## MgNa4Si2Se6 [No. 5], Mg_{Na}^0 (site 3 of 4), cell size N_atoms = 26
DFT-PBEsol results
remark: doubtful: the moment doesn't fit the electron count, so bands are partly filled on this k-mesh
total spin magnetic moment of the cell: 0.669 Bohr magnetons
largest on-site spin moment: 0.119 Bohr magnetons

## vanadium diselenide (VSe2), Va_{V}^0 in a sheet, cell size N_atoms = 36
DFT-PBEsol results
remark: doubtful: the moment doesn't fit the electron count, so bands are partly filled on this k-mesh
total spin magnetic moment of the cell: 4.603 Bohr magnetons
largest on-site spin moment: 0.587 Bohr magnetons

## Al2TaNbO8 [Cm], Sn substituting for Al (site 1 of 2), 1 in 8
DFT-r2SCAN results
remark: doubtful
total spin magnetic moment of the cell: 0.334 Bohr magnetons
largest on-site spin moment: 0.058 Bohr magnetons

## potassium niobate (KNbO3) [No. 99], Ru_{Nb}, 1 of 8 replaced
PBEsol+SOC results
total spin magnetic moment of the cell: 2.983 Bohr magnetons
largest on-site spin moment: 1.684 Bohr magnetons
maximum absolute site-resolved orbital moment m_orb: 0.034 Bohr magnetons

## germanium disulfide (GeS2) [No. 43], Mg_{Ge} (site 1 of 2), 1 of 12 replaced
DFT-PBEsol results
total spin magnetic moment of the cell: 2 Bohr magnetons
largest on-site spin moment: 0.304 Bohr magnetons

## chalcopyrite-type CuPN2, Ru_{Cu}, x_Ru = 25%
LAK results
total spin magnetic moment of the cell: 1 Bohr magnetons
largest on-site spin moment: 0.815 Bohr magnetons

## CrAlF6 [R-3], Hg substituting for Al, 1 in 4
r2SCAN+rVV10 results
total spin magnetic moment of the cell: 11 Bohr magnetons
largest on-site spin moment: 2.537 Bohr magnetons

## LiBa4Ta3O12 [Im-3m], neutral Li-on-Ta antisite, 40-atom cell
DFT-PBEsol results
total spin magnetic moment of the cell: 4 Bohr magnetons
largest on-site spin moment: 0.762 Bohr magnetons

## MgMnBi2S4Cl2 [C2/m], neutral H interstitial, 30-atom cell
DFT-PBEsol results
remark: not the ground state
total spin magnetic moment of the cell: 14 Bohr magnetons
largest on-site spin moment: 4.181 Bohr magnetons

## MnAt2 [No. 12], Cu_{i}^0, cell size N_atoms = 36
BEEF-vdW results
remark: doubtful
total spin magnetic moment of the cell: 0.004 Bohr magnetons
largest on-site spin moment: 4.360 Bohr magnetons

## ordered PbS0.625Se0.375 [No. 8], Sb_{Se} (site 3 of 3), x_Sb = 16.7%
DFT (LDA) results
remark: doubtful
total spin magnetic moment of the cell: 0.133 Bohr magnetons
largest on-site spin moment: 0.049 Bohr magnetons

## pyrite-type SiN2, Se_{N}, 1 of 16 replaced
DFT-PBEsol results
total spin magnetic moment of the cell: 1 Bohr magnetons
largest on-site spin moment: 0.282 Bohr magnetons

## SrBa2TeO6 [No. 148], Rb_{Sr}, 1 of 4 replaced
DFT-PBEsol results
total spin magnetic moment of the cell: 0.997 Bohr magnetons
largest on-site spin moment: 0.075 Bohr magnetons

## Au2Pd9Mn [No. 123], Ag_{Au}, 1 of 4 replaced
DFT-r2SCAN results
remark: doubtful
total spin magnetic moment of the cell: 11.63 Bohr magnetons

## MnZn2O3 [Cc], F substituting for O (site 1 of 3), 1 in 18
WC results
remark: doubtful
total spin magnetic moment of the cell: 0.025 Bohr magnetons
largest on-site spin moment: 4.367 Bohr magnetons

## Sn3Ge2SiN8 [R3m], neutral Ge vacancy (6-fold site), 56-atom cell
PBEsol+SOC results
remark: doubtful: the moment doesn't fit the electron count, so bands are partly filled on this k-mesh
total spin magnetic moment of the cell: 3.734 Bohr magnetons
largest on-site spin moment: 0.379 Bohr magnetons
maximum absolute site-resolved orbital moment m_orb: 0.001 Bohr magnetons

## Ca2NiTe4O10Cl2 [P-1], neutral Cl vacancy, 38-atom cell
r2SCAN+rVV10 results
total spin magnetic moment of the cell: 3 Bohr magnetons
largest on-site spin moment: 1.646 Bohr magnetons

## Ga4N3P [No. 31], v_{N}^0 (site 2 of 2), cell size N_atoms = 32
DFT-r2SCAN results
remark: doubtful: the moment doesn't fit the electron count, so bands are partly filled on this k-mesh
total spin magnetic moment of the cell: 0.500 Bohr magnetons
largest on-site spin moment: 0.034 Bohr magnetons

## RbICl [No. 2], Ca_{Rb}, 1 of 10 replaced
DFT (LDA) results
total spin magnetic moment of the cell: 1.001 Bohr magnetons
largest on-site spin moment: 0.301 Bohr magnetons

## MnNa2GeO4 [No. 7], Cu_{Mn}, 1 of 4 replaced
r2SCAN+rVV10 results
total spin magnetic moment of the cell: 15.96 Bohr magnetons
largest on-site spin moment: 4.166 Bohr magnetons

## ZnCd5S4Se2 [No. 25], v_{Cd}^0 (next to 3 S and 1 Se), cell size N_atoms = 24
DFT-PBEsol results
remark: doubtful: the moment doesn't fit the electron count, so bands are partly filled on this k-mesh
total spin magnetic moment of the cell: 0.564 Bohr magnetons
largest on-site spin moment: 0.111 Bohr magnetons

## RbSO4F [No. 2], P_{S}, x_P = 16.7%
r2SCAN+D3(BJ)-ATM results
total spin magnetic moment of the cell: 1 Bohr magnetons
largest on-site spin moment: 0.362 Bohr magnetons

## TiLa2MgO6 [No. 12], F_{O} (5-fold site), 1 of 18 replaced
optB88-vdW+U results
total spin magnetic moment of the cell: 1 Bohr magnetons
largest on-site spin moment: 0.312 Bohr magnetons

## scheelite-type lutetium orthovanadate, Dy_{Lu}, 1 of 4 replaced
PBEsol+SOC results
total spin magnetic moment of the cell: 4.909 Bohr magnetons
largest on-site spin moment: 4.769 Bohr magnetons
maximum absolute site-resolved orbital moment m_orb: 2.198 Bohr magnetons

## AuKH3 [No. 139], Ca_{K}, 1 of 8 replaced
PBEsol+D3(BJ) results
remark: doubtful
total spin magnetic moment of the cell: 0.000 Bohr magnetons
largest on-site spin moment: 0.000 Bohr magnetons

## Pd3MgO6 [No. 65], Li_{Mg}, 1 of 4 replaced
MVS results
remark: doubtful
total spin magnetic moment of the cell: 0.052 Bohr magnetons
largest on-site spin moment: 0.004 Bohr magnetons

## PbCuF6 [No. 2], v_{Pb}^0, cell size N_atoms = 32
LDA+U results
remark: doubtful: the run may have ended in a false, metastable or unconverged electronic or spin state
total spin magnetic moment of the cell: 0.143 Bohr magnetons
largest on-site spin moment: 0.035 Bohr magnetons

## Cs4HCl2Br [No. 10], v_{Cl}^0 (site 2 of 2), cell size N_atoms = 32
DFT-PBEsol results
total spin magnetic moment of the cell: 1 Bohr magnetons
largest on-site spin moment: 0.017 Bohr magnetons

## RbCrSnSe4 [Pm], neutral Se vacancy (site 1 of 4), 28-atom cell
DFT-r2SCAN results
remark: doubtful: the moment doesn't fit the electron count, so bands are partly filled on this k-mesh
total spin magnetic moment of the cell: 10.5 Bohr magnetons
largest on-site spin moment: 3.160 Bohr magnetons

## TiFe3Bi3PbO12 [No. 1], v_{O}^0 (site 12 of 12), cell size N_atoms = 40
vdW-DF-cx results
remark: not the ground state
total spin magnetic moment of the cell: 28 Bohr magnetons
largest on-site spin moment: 3.884 Bohr magnetons

## inverse perovskite AlCe3C, Zn_{Al}, 1 of 8 replaced
HISS results
remark: doubtful
total spin magnetic moment of the cell: 26 Bohr magnetons

## M-YTaO4 [C2/c], Ba substituting for Ta, 1 in 4
DFT-r2SCAN results
total spin magnetic moment of the cell: 3 Bohr magnetons
largest on-site spin moment: 0.552 Bohr magnetons